Simulation summary

tetragonal YBiO<sub>4</sub> (I4<sub>1</sub>/a); r²SCAN+rVV10; volume: 13.1 A^3/atom
rock-salt YN (Fm-3m); DFT-r2SCAN; density: 5.83 g cm⁻³; E<sub>hull</sub> (compound itself excluded from the hull): -334 meV/atom; atomisation energy per atom: 6.41 eV per atom; vs expt.: density = 5.87 g/cm³ (cubic), cohesive energy = 1197 kJ/mol (heats of formation)
cubic Ba<sub>2</sub>GaSbO<sub>6</sub> (Fm-3m), (110) surface; DFT-r2SCAN; surface energy σ: 1.21 J/m²
orthorhombic Zn<sub>4</sub>PtO<sub>6</sub> (Immm); DFT-HSE06; volume: 10.8 A^3/atom